DFT results

crystal & space group & system & functional & remark & isotropic hyperfine parameter a(⁶⁹Ga) [MHz] & ⁶⁹Ga anisotropic hyperfine parameter b (A∥ = a + 2b) [MHz] \\
\hline
GaAs & - & tungsten at an interstitial site (W$_{\mathrm{i}}$), charge +2, spin 1, about C3v symmetry, nucleus: Ga with 4 As at 2.44 to 2.48 Å, 4.72 Å from the atom with the most spin, mean of 6 alike & DD-PBE0 on HSE06 geometries & the isotropic part lacks core polarization & 8.93 & 0.83 \\
wurtzite GaN & P63mc & As on N's site next to Mn on Ga's site, charge 0, spin 2, about C3v symmetry, nucleus: Ga with 4 N at 1.92 to 1.99 Å, 2.8 Å from the atom with the most spin, mean of 3 alike & DFT-HSE06 & the isotropic part lacks core polarization & 4.60 & 0.65 \\
GaP & - & titanium-for-gallium substitution (Ti$_{\mathrm{Ga}}$), charge 0, spin 1/2, about D2 symmetry, nucleus: Ga with 4 P at 2.35 to 2.36 Å, 3.89 Å from the atom with the most spin, mean of 4 alike & DD-PBE0 on HSE06 geometries & the isotropic part lacks core polarization & 85.3 & 2.71 \\
β-Ga$_2$O$_3$ & - & beryllium–germanium defect pair (Be$_{\mathrm{Ga}}$–Ge$_{\mathrm{Ga}}$), charge +1, spin 1/2, on the Ga site with 4 O at a mean 1.84 Å and the Ga site with 4 O at a mean 1.84 Å, about C1 symmetry, nucleus: Ga with 6 O at 1.91 to 2.09 Å, 2.09 Å from the atom with the most spin & PBEsol on HSE06 geometries & the isotropic part lacks core polarization & -56.2 & -0.89 \\